First-principles data

amorphous InGaZnO4, O atom (neighbours Ga at 1.96 Å (which has 4 O), Ga at 2.00 Å (4 O), Ga at 2.02 Å (5 O), In at 2.17 Å (5 O); 2.41 Å from the defect) at an O vacancy (charge +2; the missing O was bonded to 1 In, 2 Ga and 1 Zn; nearest metals In at 2.3 Å, Zn at 2.3 Å, Ga at 2.4 Å, Ga at 2.7 Å and Ga at 2.9 Å); HSE06 ΔSCF on r2SCAN geometries (remark: not checked against measurements; a learned potential made the glass; includes a lasting rearrangement of the glass; without the cell's charged background, about 0.2 eV higher per unit of positive charge); O 1s core-level shift (CLS) from the mean O binding energy in the pristine film 1.09 eV